At the optB88-vdW//rev-vdW-DF2 level, CH<sub>3</sub>CCC(CH<sub>3</sub>)O on the (110) surface of molybdenum (remark: the same calculation in rev-vdW-DF2 missed its lab check on binding energies) shows a ΔG<sub>ads</sub> (harmonic approximation, 200 °C, 10 Pa) of -3.27 eV, a ΔG<sub>ads</sub> (harmonic approximation, 300 °C, 10 Pa) of -2.94 eV and a ΔG<sub>ads</sub> (harmonic approximation, 400 °C, 10 Pa) of -2.62 eV.